HSE06 hybrid DFT gives In_{Ca} in triclinic CaC₂N₂S₂ (#2) (1/6 substitution) a calculated widest gap near the Fermi level of 2.340 eV, a calculated gap between filled and empty levels of 0.718 eV, a net spin moment of the cell of 1 μB and a largest spin moment on one atom of 0.341 μB.
DFT-LDA predicts that neutral V_{As} in rhombohedral Cs₂K₂HgAs₂ (#166) (28-atom supercell) has a calculated widest gap near the Fermi level of 0.824 eV and a calculated gap between filled and empty levels of 0.000 eV.
SCAN+rVV10 gives K_{Cs} in orthorhombic cesium tetrafluoroborate (CsBF₄) (#62) (1/4 substitution) a calculated widest gap near the Fermi level of 8.564 eV and a calculated gap between filled and empty levels of 8.564 eV.
HSE06 hybrid DFT predicts that neutral Inᵢ in monoclinic InGaAl₃P₅ (#8) (30-atom supercell) has a calculated widest gap near the Fermi level of 0.451 eV and a calculated gap between filled and empty levels of 0.000 eV.
HSE06 hybrid DFT gives monoclinic Ga₃Al₂P₂As₃ (#8) a calculated widest gap near the Fermi level of 2.094 eV and a calculated gap between filled and empty levels of 2.094 eV.
AM05 predicts that KNbO3 (Amm2) has a calculated widest gap near the Fermi level of 2.022 eV and a calculated gap between filled and empty levels of 2.022 eV.
GGA-PBEsol predicts that orthorhombic ordered CdSe₀.₇₅Te₀.₂₅ (#38) has a calculated widest gap near the Fermi level of 0.223 eV and a calculated gap between filled and empty levels of 0.223 eV.
r2SCAN meta-GGA predicts that trigonal Ge₂Si (#164) has a calculated widest gap near the Fermi level of 0.694 eV and a calculated gap between filled and empty levels of 0.694 eV.
HISS+SOC predicts that a 2D slab of Hf₂Pt₃S₇Se₃ has a calculated widest gap near the Fermi level of 1.866 eV and a calculated gap between filled and empty levels of 1.866 eV.
HSE06 hybrid DFT predicts that CsCuZrSe3 (Cmcm) has a calculated widest gap near the Fermi level of 1.036 eV and a calculated gap between filled and empty levels of 1.036 eV.
HSE06 hybrid DFT gives a neutral O vacancy (site 5 of 5) in Al2Ge2O7 (P21/m) (44-atom cell) a calculated widest gap near the Fermi level of 3.423 eV and a calculated gap between filled and empty levels of 3.423 eV.
HSE06 hybrid DFT predicts that neutral V_{Al} (site 1 of 3) in tetragonal ordered In₀.₂₅Al₀.₇₅As (#115) (32-atom supercell) has a calculated widest gap near the Fermi level of 0.325 eV and a calculated gap between filled and empty levels of 0.000 eV.